First-principles data

We ran PBE+D3(BJ) on AlB$_{7}$P$_{8}$ (Imm2) (at 0.5 GPa) and found that its volume is 15.9 Å³ per atom. We ran DFT-PBE on ScGa2AlO6 (R-3) (R-3 order with 0% unlike pairs) and found that its volume is 10.2 Å³ per atom. When Hg5S4Te (I-4m2) (+2% biaxial strain in the (100) plane) is calculated with DFT-r2SCAN, the volume is 28.5 Å³ per atom. When O$_{6}$Pb$_{2}$ScTa (Pmm2) (+2% (001) biaxial strain) is calculated with CHGNet 0.3.0 (machine-learned potential), the volume is 14.4 Å³ per atom.